CBrN (space group R3m) was studied in DFT-LDA, where its theoretical direct band gap equals 4.837 eV.